Simulation summary

compound; case; method; remark; result
Zn-doped AlSb (F-43m, 6.25% of Al sites substituted, 1.1×10²¹ cm⁻³); periodically repeated neutral impurity, at the pure host's r2SCAN+rVV10 lattice constants, SOC not included; HSE06 on r²SCAN geometries; not checked against measurements; "energy of the L-point electron valley measured from the conduction-band edge, without doping 0.191 eV; doping shift ΔE_L − ΔE_c of the CB valley at L relative to the band edge -0.007 eV; energy of the Γ valley above the CBM (undoped) 0.524 eV; Gamma-valley energy shift with respect to the CB edge due to doping -0.017 eV"
heavily doped ZnTe (F-43m) with 3.12% substitution of Te by As ([As] = 5.6×10²⁰ cm⁻³); periodically repeated neutral impurity, at the pure host's r2SCAN+rVV10 lattice constants, SOC not included; LAK on r²SCAN geometries; not checked against measurements; "energy of the L-point electron valley measured from the conduction-band edge, without doping 0.255 eV; doping shift ΔE_L − ΔE_c of the CB valley at L relative to the band edge 0.022 eV"
heavily doped GaP (F-43m) with 1.56% substitution of Ga by Mg ([Mg] = 3.9×10²⁰ cm⁻³); periodically repeated neutral dopants, lattice constants fixed at the undoped r2SCAN values, no SOC; DFT (r2SCAN); not checked against measurements; "energy of the L-point electron valley measured from the conduction-band edge, without doping 0.184 eV; doping shift ΔE_L − ΔE_c of the CB valley at L relative to the band edge -0.001 eV; energy of the Γ valley above the CBM (undoped) 0.486 eV; Gamma-valley energy shift with respect to the CB edge due to doping -0.006 eV"
Se-doped SiGe (F-43m, 6.25% of Si sites substituted, 1.5×10²¹ cm⁻³); ordered alloy, neutral dopants in a periodic supercell, undoped r2SCAN lattice parameters, -43m site symmetry, without SOC; HSE06 on r²SCAN geometries; "not checked against measurements; its carriers are neither clearly free nor bound"; energy of the L-point electron valley measured from the conduction-band edge, without doping 0.426 eV
GaP (F-43m) with Tl on 3.12% of the Ga sites (7.7×10²⁰ cm⁻³); periodic array of neutral dopants, at the undoped r2SCAN lattice, no spin-orbit coupling; LAK on r²SCAN geometries; not checked against measurements; "energy of the L-point electron valley measured from the conduction-band edge, without doping 0.230 eV; doping shift ΔE_L − ΔE_c of the CB valley at L relative to the band edge -0.011 eV; energy of the Γ valley above the CBM (undoped) 0.665 eV; Gamma-valley energy shift with respect to the CB edge due to doping -0.028 eV"
heavily doped GaP (F-43m) with 1.56% substitution of P by Se ([Se] = 3.9×10²⁰ cm⁻³); periodically repeated neutral dopants, lattice constants fixed at the undoped r2SCAN values, no SOC; DFT (r2SCAN); not checked against measurements; "energy of the L-point electron valley measured from the conduction-band edge, without doping 0.184 eV; doping shift ΔE_L − ΔE_c of the CB valley at L relative to the band edge 0.014 eV; energy of the Γ valley above the CBM (undoped) 0.486 eV; Gamma-valley energy shift with respect to the CB edge due to doping -0.045 eV"
heavily doped GaSb (F-43m) with 1.56% substitution of Ga by Si ([Si] = 2.7×10²⁰ cm⁻³); periodically repeated neutral impurity, at the pure host's r2SCAN+rVV10 lattice constants, SOC not included; DFT (r2SCAN); not checked against measurements; "energy of the L-point electron valley measured from the conduction-band edge, without doping 0.194 eV; doping shift ΔE_L − ΔE_c of the CB valley at L relative to the band edge 0.045 eV; energy above the CBM of the electron valley 0.81 of the way from the zone center to X, without doping 0.558 eV; energy shift upon doping of the conduction valley at 0.81 of the Γ–X distance, measured from the band edge 0.031 eV"
heavily doped ZnTe (F-43m) with 3.12% substitution of Zn by Ga ([Ga] = 5.6×10²⁰ cm⁻³); periodically repeated neutral impurity, at the pure host's r2SCAN+rVV10 lattice constants, SOC not included; LAK on r²SCAN geometries; not checked against measurements; energy of the L-point electron valley measured from the conduction-band edge, without doping 0.255 eV